| compound | symmetry | case | method | result |
|---|---|---|---|---|
| orthorhombic MoN | No. 62 | diffusion of interstitial Nb, setting with b shortest and a longest | r2SCAN | Bader charge of Nb in the lowest-energy configuration 1.80 e; μ(Nb) in the lowest-energy state 0 Bohr magnetons; relaxation volume Ω_rel of the lowest-energy state 24.9 Å³; minimum Nb-N distance in the ground state 2.15 Å; minimum Nb-Mo distance in the ground state 2.68 Å |
| monoclinic ZrO2 | P21/c | Nb on Zr's site next to a vacancy of Zr, charge -3, atom: Nb with 7 O at 1.81 to 2.40 Å, part of the defect | r2SCAN | QTAIM atomic charge of Nb in the ground state 2.77 e |